Within DFT (r2SCAN), an O atom (bonded to 1 In, 1 Ga and 1 Zn; to 1 In, 2 Ga and 1 Zn without the defect; 3.22 Å from the defect) at interstitial H (charge -1; as a hydroxyl; nearest metals Zn at 2.2 Å, Zn at 2.3 Å, Ga at 2.4 Å, In at 2.7 Å and In at 3.0 Å) in amorphous InGaZnO4 (remark: not checked against measurements; a learned potential made the glass; it may ionize in a larger cell; metals trap two of the electrons, and in HSE06 such forms are almost never as stable as charge +1; includes a lasting rearrangement of the glass; without the cell's charged background, about 0.2 eV higher per unit of positive charge; with the core hole its sign may differ) is found to have an O 1s binding energy shift in the initial-state approximation, relative to the O mean in the pristine film of -0.40 eV and an initial-state O 1s core-level binding energy shift relative to the same atom in the defect-free structure of -0.15 eV.